DFT results

ScMg3Cu4 (P4/mmm, tetragonal); r2SCAN; nearest-neighbour Mg–Cu distance: 2.73 Å; nearest-neighbour Sc–Cu distance: 2.74 Å